Computed values

[r²SCAN+rVV10] Li6GeCN2 (space group Imm2): volume = 9.1 Å3/atom
[r²SCAN+U] Ba2BiFeO6 (space group R-3m): volumetric mass density = 7.07 g/cm3, energy relative to the most stable decomposition products = 48 meV atom⁻¹
[HSE] K2NiP2 (space group Pnma): theoretical energy band gap = 2.06 eV
[r²SCAN] ScMg2Si2 (space group P4/mmm): elastic shear modulus = 28 GPa, Young's modulus = 75 GPa